Calculated properties

Q: What does r2SCAN ΔSCF give for the F-As pair (F_i–As_Si) in Si-I (charge 0, atom: Si with 1 F at 1.78 Å, 3 Si at 2.37 Å and 1 As at 2.63 Å, 1.8 Å from the defect) (remark: such values missed their lab check; one k-point can split like atoms by about 0.3 eV; the frozen core may make Si's shifts 10 to 20% too large)?
A: The ΔE_B(Si 2p) relative to the perfect crystal is 0.66 eV, the initial-state contribution to the Si 2p core-level shift relative to the perfect crystal is 0.56 eV and the screening contribution to the Si 2p binding-energy shift with respect to the pristine crystal is 0.10 eV.

Q: What does HSE06 ΔSCF give for a Si atom (bonded to 1 O at 1.68 Å and 3 Si at 2.33 to 2.58 Å; 1.4 Å from the defect's centre; 0.7 Å into the Si from the interface) at an O vacancy (charge 0; 0.3 Å into the Si from the interface) in a stack of SiO2/Si(001) stack (remark: atoms' shifts narrowly missed their lab check; one small model of the interface; the frozen core made Si's shifts 12% too large in test molecules)?
A: The E_B(Si 2p, with defect) − E_B(Si 2p, same atom without defect) is -0.67 eV.